Calculated properties

monoclinic hafnium dioxide (P2_1/c), Ti-on-Hf substitution next to a S-on-O substitution, ground-state configuration in each charge state | DD-r2SCAN (remark: the supercell may bias an open shell's anisotropy; not checked against measurements) | ∂E^f/∂ε_biax, (001) plane, tensile ε > 0, q = -2, EF = VBM -338 meV/% | rate of change of formation energy with axial tensile strain, stress applied along [100] only, charge -2, electron chemical potential at the valence band maximum -104 meV/%
SiH3SiHSiH3 on Ru/Si-terminated RuSi(110) (CsCl type) with 14.4 Si/nm² precoverage, slab area 0.97 × 10⁻¹⁴ cm² per cell | rev-vdW-DF2 (remark: this method missed its lab check on clean surfaces; the surface itself rearranges) | formation energy relative to SiH4(g) and H2(g) -0.66 eV
Si(100)-(2×1), with one H on each dimer atom, O atom (in C5H7NiO2; bonded to C and Ni; one of 2 alike) of the adsorbed product of the step Si-H* + Ni(acac)2 → Si-Ni(acac)* + Hacac, coverage 0.85 per nm² | r2SCAN on r2SCAN+rVV10 geometries (remark: the product may have lower forms) | O Bader charge (ground state) -1.19 e | final-state Bader charge of O, including the core-hole charge -0.74 e | Bader electrons gained by the adsorbate upon core-hole creation (overestimates the charge transfer) 0.39 | range of initial-state O 1s core-level shifts among like atoms (max − min) 0.13 eV
amorphous gallium zinc oxide with an atomic Ga:Zn ratio of 2:1, Zn atom (bonded to 5 O; to 4 O without the defect; 3.29 Å from the defect) at an O vacancy holding two H (charge 0; as two H on metals; the missing O was bonded to 2 Ga and 2 Zn; nearest metals Ga at 2.2 Å, Ga at 2.4 Å, Zn at 2.5 Å, Zn at 2.6 Å and Ga at 3.6 Å) | r2SCAN (remark: such values missed their lab check; a learned potential made the glass) | QCC C_Q for Zn-67 -19.0 MHz | asymmetry parameter η of the electric field gradient tensor 0.13
cubic diamond (carbon), single vacancy next to N on a lattice site, total magnetic moment 2 μB for q = -1 and 1 μB for q = -2 | r2SCAN (remark: such energies were too low in their lab check) | optical ionization energy (vertical) for electron detrapping from charge -2 0.14 eV | Eem^vert (h⁺ capture, initial q = -2) 4.21 eV
Al2SbAs (P-4m2), Bi-on-Al substitution, alloy with ordered site occupancies | DD-RSH-CAM | nearest-neighbour Bi–As distance, charge state +2 2.72 Å | Δr(Bi) from the lattice site, q = +2 0.03 Å | nearest-neighbour Bi–As distance, charge state +1 2.80 Å | Δr(Bi) from the lattice site, q = +1 0.10 Å | nearest-neighbour Bi–As distance, charge state 0 2.85 Å | Δr(Bi) from the lattice site, q = 0 0.19 Å
Ni3Si (Pm-3m), Co on Ni's site | PBEsol on r2SCAN geometries (remark: not checked against measurements) | dissolution energy of Co with elemental bulk Co and Ni as reference states 0.34 eV
α-cristobalite SiO2(101) surface with 4.9 single silanol groups per nm², band of the O-C stretch of CH3 bonded to O (mixed with the Hf-O stretch of O bonded to C and Hf; the highest in wavenumber of 3 such; one mode per cell) at the reacting site before the step O-Hf(OMe)3* + H2S → O-Hf(OMe)2(SH)* + MeOH (earlier: Hf(OMe)4 monomer binds at O-H and loses OMe as MeOH), computational cell 1.6 nm² in area | rev-vdW-DF2 | mean length of the bonds involved in the stretch 1.405 Å
GaN(10-10) with each surface Ga terminated by one F and each surface N by one H, etch step *Ga + *NH + HF(g) + NH3(g) → *Ga-F + *NH-H + NH3(g) (HF splitting its H-F bond over Ga and NH, with NH3 as the proton's relay), simulation box with 0.99 nm² in-plane area | HSE06-D3(BJ)//r2SCAN+rVV10 (remark: the saddle covers only a later part of the step) | theoretical band gap of the thin slab at the transition state, including surface states 3.85 eV
initially bare α-Al2O3(0001), then modified (O replaced by 2 Cl: 2.9 per nm²), recoil ejection of AlCl from the surface, kick along the outward normal to the group fragment of 1 Al and 1 Cl as a whole, which has 2 Al-O and 2 Al-Cl bonds to the surface and whose Al lies 1.64 Å below the highest atom, 1.37 nm² cell at 0 K | HSE06 on r2SCAN geometries (remark: not checked against measurements) | frozen-atom removal energy (to take neutral fragment of 1 Al and 1 Cl far away with every atom frozen) 10.06 eV
clean Si0.5Ge0.5(001)-2×1 slab, band of the scissor of AsH2 bonded to Si (one mode per cell) at the reacting site after the step AsH3(g) → AsH2* + H* (at the two atoms of one dimer (bare Si and bare Si)), computational cell 2.5 nm² in area | PBEsol (remark: not checked against measurements; the product may have lower forms) | IIR per cell (E ⊥ surface) 0.8 km/mol
amorphous InGaZnO4, H atom (neighbours Zn at 1.57 Å (which has 3 O), In at 2.25 Å (6 O); nearest O at 2.48 and 2.67 Å) at an O vacancy with one H 2.3 Å away (charge +1; as H on metal; the missing O was bonded to 1 In, 1 Ga and 2 Zn; the metals nearest to the vacant site are Ga at 2.0 Å, Zn at 2.2 Å, Zn at 2.4 Å, In at 3.0 Å and Ga at 3.1 Å) | LAK on r2SCAN geometries (remark: such values missed their lab check, which had only other elements; a learned potential made the glass) | ²H quadrupole coupling constant C_Q 0.074 MHz | asymmetry parameter η of the electric field gradient tensor 0.10
amorphous indium gallium oxide with an atomic In:Ga ratio of 1:5, Ga atom (bonded to 4 O at 1.82 to 1.90 Å) (the 3rd highest in coupling of 3 such), sample 8, generated by quenching, no defect introduced | LAK on r2SCAN geometries (remark: such values missed their lab check; a learned potential made the glass) | ⁷¹Ga quadrupole coupling C_Q (eQV_zz/h) 12.5 MHz
initially bare hexagonal La2O3(0001), after replacing 5.8 O per nm² by 2 Br each, 1.20 nm² cell | r2SCAN+rVV10 (remark: a rebuilt layer, which a real surface needn't reach) | average Bader partial charge on added Br with 4-fold La coordination and at least one bonded La more than 0.6 Å above it -0.74 e | d_avg(Br–La) for introduced Br bound to 4 La (the highest of them more than 0.6 Å above that Br) 3.213 Å
Mg3CdTe4 (P-43m), Ru-on-Mg substitution, alloy with ordered site occupancies | G0W0 from r2SCAN + r2SCAN+rVV10 relaxation energies (remark: spin-orbit coupling matters here, and is left out; less sure for a partly filled d or f shell; the host's gap may be too narrow; not converged with the cell's size; not checked against measurements) | transition level ε(2+/1+) measured from the VBM 0.78 eV
the product complex of the gas-phase protolysis Sc(N(CH3)2)3 + N2H4 → Sc(N(CH3)2)2(NH2NH) + HN(CH3)2, singlet | PW6B95-D3(BJ)//ωB97X-D3(BJ) (remark: not checked against measurements) | enthalpy relative to the separated reactants at 298 K -154.9 kJ/mol
amorphous In-Ga-Zn oxide (In:Ga:Zn = 1:1:4), O atom (bonded to 1 Ga and 2 Zn at 1.84 to 2.00 Å), defect-free, quenched sample 6 | LAK on r2SCAN geometries (remark: such values missed their lab check; a learned potential made the glass) | ¹⁷O C_Q 4.60 MHz
GaAl3P4 (P-43m), Nb on Al's site, an ordered alloy | HSE06 | ZPL of the conduction-band-to-defect transition (initial charge state +1) 1.37 eV | relaxation energy for electron capture in charge state +1 0.17 eV | mean phonon energy Eph for capture of an electron by the +1 charge state 45 meV | Huang–Rhys factor S (lower bound, electron capture, q = +1) 3.7 | configuration-coordinate crossing-point barrier for electron capture by the +1 charge state 2.18 eV | emission peak energy for radiative electron capture in charge state +1 1.20 eV
BiSbTe3 (P2/m), Zn in an interstitial position, alloy with ordered site occupancies | DD-RSH-CAM (remark: a further charge may be stable; a lower state may be missing; this method missed its lab check) | maximum stable charge state 2 e | lowest stable charge state q 0.00 e
TiSi2 (Cmcm), Br trapped at a vacancy of Si, the lowest of the inequivalent Si sites, Br next to 4 Ti and 8 Si | r2SCAN+rVV10 on rescaled r2SCAN geometries (remark: not checked against measurements; the lowest interstitial has a host atom off its site, which may take a high barrier to reach; includes the vacancy's move to another kind of site) | Eb of interstitial Br to the vacancy (no ZPE, Eb > 0 for attraction) 5.10 eV | zero-point-corrected vacancy binding energy E_bind of interstitial Br (ZPE from r2SCAN, positive when binding is favorable) 5.10 eV
MgZnO2, Pmc2₁ phase, with 6.25% of Zn replaced by Ce (1.3 × 10^21 cm^-3), atomically ordered alloy, neutral dopants on a regular lattice, r2SCAN cell of the dopant-free crystal, SOC off | HSE06 on r2SCAN geometries (remark: not checked against measurements) | mean energy of the majority-spin Ce f level in the conduction band (above the valence band edge) 6.31 eV | bottom of the majority-spin Ce f level in the conduction band (above the valence band edge) 6.06 eV | top of the majority-spin Ce f level in the conduction band (above the valence band edge) 6.46 eV | filling of the majority-spin Ce f level in the conduction band 0.0 % | share on Ce of the majority-spin Ce f level in the conduction band 35 %
Mo(110)/m-HfO2(010)/Mo(110) MIM structure with 5.6 added oxygen atoms per nm², added O atom (bonded to 1 Hf at 1.98 Å and 2 Mo at 2.00 to 2.06 Å; 1.5 Å outside the electrode's outer plane) at interstitial O (1.5 Å outside the electrode's outer plane) in a stack | LAK ΔSCF on r2SCAN geometries (remark: atoms' shifts narrowly missed their lab check; one small model of the interface; the oxide's binding energies are probably too high) | O 1s BE (vs. EF, calibrated to one measured line) 530.02 eV
tetragonal (P42/nmc) HfO2 with Ba on 6.25% of the cation sites and Ta on 12.5% of the cation sites, stress-free, one quasi-random Hf26Ta4Ba2O64 cell | LDA (remark: the same calculation in r2SCAN+rVV10 missed its lab check; the tetragonal cell is distorted, and is tetragonal only on average) | relative energy with respect to the ferroelectric Pca2_1 phase 20.7 meV per formula unit
wurtzite aluminum nitride (P6_3mc), Al vacancy next to a Ge-on-Al substitution, charge +1, spin 3/2, about Cs symmetry, nucleus: Ge with 4 N at 1.81 to 1.89 Å, part of the defect, 3.75 Å from the atom with the most spin | HSE06 (remark: the isotropic part lacks core polarization) | germanium-73 hyperfine tensor eigenvalue closest to zero 1.19 MHz | germanium-73 hyperfine tensor eigenvalue with the middle absolute value 1.27 MHz | ⁷³Ge A-tensor eigenvalue of largest magnitude 1.31 MHz
amorphous GeO2, one triplet O2 molecule, at one cell's lowest site, centred 3.15 Å from the nearest atom of the undisturbed glass, closest contact O to O 3.05 Å | r2SCAN on r2SCAN+rVV10 geometries (remark: not checked against measurements; a learned potential made the glass; the search can miss sites where the gas takes an electron or reacts) | solution energy E_sol (gas-phase reference, negative = bound) -0.13 eV
Cl diffusion along the Σ3 (112)[1-10] symmetric tilt grain boundary in fcc Rh | RPBE (remark: the same calculation in r2SCAN missed its lab check; may depend on the cell's width) | chlorine interstitial or interstitialcy migration barrier in the [11-1] direction 2.10 eV
reaction Ru(Me-amd)2(CO)2* → Ru(CH3NC(CH3)NCH2)(Me-amd)(CO)2* + H* on Al-terminated RuAl(100) precovered with 1.9 CH3CH(CH2)CH3 per nm², 1.61 nm² cell, Me-amd: N,N'-dimethylacetamidinate | rev-vdW-DF2 | C–H distance in the transition state, breaking bond 1.49 Å | absolute value of the transition-state imaginary frequency, frozen slab 1363 1/cm | transition-state net Bader charge of the adsorbate -2.61 e | ΔE_ZPE‡ for the forward reaction -0.17 eV
HfZrO4 (HZO) (Pc), native O interstitial next to a W-on-Hf substitution, polar orthorhombic phase, Hf and Zr in alternate (001) planes, charge +1, spin 1/2, about C1 symmetry, nucleus: O with 1 W at 1.91 Å, 1 O at 1.97 Å, 1 Hf at 2.18 Å and 1 Zr at 2.46 Å, part of the defect, 1.97 Å from the atom with the most spin | r2SCAN on HSE06 geometries (remark: this charge is never the stable one) | spin-up minus spin-down electron count in the atom's Voronoi cell 0.359 electrons
amorphous indium zinc oxide with an atomic In:Zn ratio of 1:5, Zn atom (bonded to 4 O; to 5 O without the defect; 3.40 Å from the defect) at interstitial H (charge -1; as H on metal; nearest metals Zn at 1.6 Å, Zn at 1.8 Å, Zn at 2.2 Å, Zn at 3.3 Å and Zn at 3.3 Å) | HSE06 on r2SCAN geometries (remark: such values missed their lab check; a learned potential made the glass; usually not the lowest form at this charge; includes a lasting rearrangement of the glass) | QCC C_Q for Zn-67 -18.8 MHz
diamond-cubic germanium, Li in an interstitial position next to B on a lattice site, using measured cell parameters, net charge 0 | r2SCAN | ⟨q_Bader⟩ over 3 Ge atoms at 5.5 Å from the defect centre 0.02 e
cubic Y2O3 (Ia-3), Ge on Y's site next to Hf on Y's site, charge -2, on the Y site with 6 O at 2.28 Å and the Y site with 6 O at 2.25 to 2.33 Å, atom: O with 1 Hf at 1.97 Å and 2 Y at 2.20 to 2.31 Å, 2.0 Å from the defect | PBEsol ΔSCF on r2SCAN geometries (remark: such values missed their lab check) | O 1s BE shift vs. pristine crystal -0.91 eV
Pca2₁ ZrO2 with 6.25% La on cation sites, compensated by vacancies on 1.56% of O sites, (001) film, εxx = εyy = +2%, single SQS cell (Zr30La2O63) | r2SCAN+rVV10 | average anion off-centering along the polar direction, relative to the fluorite sites 0.247 Å